Simulation summary

| Compound | Method | Remark | Result |
|---|---|---|---|
| Au(001) on Y2O3(110) (bixbyite structure) | r2SCAN+rVV10 with HSE06 band edges | - | barrier height Φ_Bn 3.31 eV |
| Pm-3m ScPt(110) on P42/mnm NiF2(110) | r2SCAN+rVV10 with HSE06 band edges | this method failed a lab check: a barrier's change between two metals on one substrate | barrier height Φ_Bn 2.25 eV; barrier height Φ_Bp 3.74 eV |
| Hf/AlSb(001) contact | r2SCAN with HSE06 band edges | this method failed a lab check: a barrier's change between two contacts on one III–V crystal; this method failed a lab check: a barrier's change between two nitrides or other such compounds on Si or Ge | barrier height Φ_Bn 0.929 eV; barrier height Φ_Bp 0.643 eV |
| Im-3m W(110) on P63/mmc BaAgSb(11-20), fit 2 | r2SCAN+rVV10 with HSE06 band edges | this method failed a lab check: a barrier's change between two metals on one substrate | barrier height Φ_Bn 0.174 eV; barrier height Φ_Bp 0.181 eV |
| P6/mmm SrPd5(10-10) on F-43m SiC(110) | r2SCAN+rVV10 with HSE06 band edges | this method failed a lab check: a barrier's change between two metals on one substrate | barrier height Φ_Bn 0.736 eV; barrier height Φ_Bp 1.49 eV |
| LaSi/GaSb(001) contact | r2SCAN with HSE06 band edges | this method failed a lab check: a barrier's change between two contacts on one III–V crystal; this method failed a lab check: a barrier's change between two nitrides or other such compounds on Si or Ge | barrier height Φ_Bn 0.0223 eV; barrier height Φ_Bp 0.515 eV |
| Au(111)/single-layer Sb2Te3 | r2SCAN+rVV10 with HSE06 band edges | this method failed a lab check: a barrier's change between two contacts, against spectra | barrier height Φ_Bn -0.0851 eV; barrier height Φ_Bp 0.819 eV |
| ThO2(111) contacted by MgB2(10-10), lattice match 2 | r2SCAN+rVV10 with HSE06 band edges | this method failed a lab check: a barrier's change between two metals on one substrate | barrier height Φ_Bn 1.67 eV; barrier height Φ_Bp 4.36 eV |
| CuInTe2(001) contacted by FePt(001) | r2SCAN+rVV10 with HSE06 band edges | this method failed a lab check: a barrier's change between two metals on one substrate | barrier height Φ_Bn 0.541 eV; barrier height Φ_Bp 0.290 eV |
| CuZn(110) coating on LaAlO3(10−14) | r2SCAN+rVV10 with HSE06 band edges | - | barrier height Φ_Bn 1.62 eV |
| SiSe2(110) contacted by AuSn(10-10) | r2SCAN+rVV10 with HSE06 band edges | this method failed a lab check: a barrier's change between two metals on one substrate | barrier height Φ_Bn 0.510 eV; barrier height Φ_Bp 2.15 eV |
| Cu2HgGeS4(110) contacted by Ru5Si3(010) | r2SCAN+rVV10 with HSE06 band edges | this method failed a lab check: a barrier's change between two metals on one substrate | barrier height Φ_Bn 0.384 eV; barrier height Φ_Bp 0.700 eV |
| Pnnm NiSb2(110) on I-42d ZnGeAs2(110) | r2SCAN+rVV10 with HSE06 band edges | this method failed a lab check: a barrier's change between two metals on one substrate | barrier height Φ_Bn 0.662 eV; barrier height Φ_Bp 0.359 eV |
| PdGe/GaSb(001) contact | r2SCAN with HSE06 band edges | this method failed a lab check: a barrier's change between two contacts on one III–V crystal; this method failed a lab check: a barrier's change between two nitrides or other such compounds on Si or Ge | barrier height Φ_Bn 0.396 eV; barrier height Φ_Bp 0.142 eV |
| Fm-3m YB12(111) on R-3 Te4O9(0001) | r2SCAN+rVV10 with HSE06 band edges | this method failed a lab check: a barrier's change between two metals on one substrate | barrier height Φ_Bn 0.357 eV; barrier height Φ_Bp 3.26 eV |
| La2GeI2(0001) contacted by Zn(0001) | r2SCAN+rVV10 with HSE06 band edges | this method failed a lab check: a barrier's change between two metals on one substrate | barrier height Φ_Bn -0.00713 eV; barrier height Φ_Bp 0.643 eV |